Computed values

InZn2Pd [P63/mmc] by r2SCAN => Zn quadrupolar coupling magnitude 11.3 MHz, position of the highest-frequency peak in the zinc NQR spectrum 3.38 MHz, electric field gradient V_zz at In 25.7 ×10²¹ V/m², (V_xx − V_yy)/V_zz at the In site 0.00, In quadrupolar coupling magnitude 479 MHz, position of the highest-frequency peak in the indium NQR spectrum 79.8 MHz
BiIn2Se [I41/amd] by r2SCAN+rVV10 => Bi quadrupolar coupling magnitude 45.2 MHz, position of the highest-frequency peak in the bismuth NQR spectrum 7.53 MHz, electric field gradient V_zz at Se 8.65 ×10²¹ V/m², (V_xx − V_yy)/V_zz at the Se site 0.00
Tl2CeI4Br2 [C2/m] by r2SCAN+rVV10 => I quadrupolar coupling magnitude 128 MHz, position of the highest-frequency peak in the iodine NQR spectrum 38.0 MHz, electric field gradient V_zz at Br 3.93 ×10²¹ V/m², (V_xx − V_yy)/V_zz at the Br site 0.37, Br quadrupolar coupling magnitude 29.3 MHz, position of the highest-frequency peak in the bromine NQR spectrum 15.0 MHz
Cr2MnNa2O6 [C2/m] by r2SCAN+U => Mn quadrupolar coupling magnitude 13.0 MHz, position of the highest-frequency peak in the manganese NQR spectrum 3.54 MHz, electric field gradient V_zz at Cr 1.20 ×10²¹ V/m², (V_xx − V_yy)/V_zz at the Cr site 0.11, Cr quadrupolar coupling magnitude 4.35 MHz, position of the highest-frequency peak in the chromium NQR spectrum 2.18 MHz
CuMnIn4S8 [R3m] by r2SCAN => Mn quadrupolar coupling magnitude 6.09 MHz, position of the highest-frequency peak in the manganese NQR spectrum 1.83 MHz
Cu2AsTeSe2 [Cmc21] by r2SCAN => As quadrupolar coupling magnitude 76.2 MHz, position of the highest-frequency peak in the arsenic NQR spectrum 39.5 MHz, electric field gradient V_zz at Te 43.4 ×10²¹ V/m², (V_xx − V_yy)/V_zz at the Te site 0.41, electric field gradient V_zz at Se 29.2 ×10²¹ V/m², (V_xx − V_yy)/V_zz at the Se site 0.16
MgEuCsTe3 [Cmcm] by r2SCAN+rVV10 => Eu quadrupolar coupling magnitude 42.2 MHz, position of the highest-frequency peak in the europium NQR spectrum 11.4 MHz, electric field gradient V_zz at Mg -0.76 ×10²¹ V/m², (V_xx − V_yy)/V_zz at the Mg site 0.22, Mg quadrupolar coupling magnitude 3.65 MHz, position of the highest-frequency peak in the magnesium NQR spectrum 1.08 MHz
LaScNi2Si4 [Amm2] by r2SCAN => Sc quadrupolar coupling magnitude 4.06 MHz, position of the highest-frequency peak in the scandium NQR spectrum 0.829 MHz